Simulation summary

2H-CuInO2 in P63/mmc
functional: r²SCAN
mean atoms-in-molecules (AIM) charge on Cu: 0.57 e
mean atoms-in-molecules (AIM) charge on In: 1.96 e
mean atoms-in-molecules (AIM) charge on O: -1.27 e

ZrTiNi2 in Amm2
functional: r²SCAN
mean atoms-in-molecules (AIM) charge on Zr: 1.44 e
mean atoms-in-molecules (AIM) charge on Ti: 1.34 e
mean atoms-in-molecules (AIM) charge on Ni: -1.39 e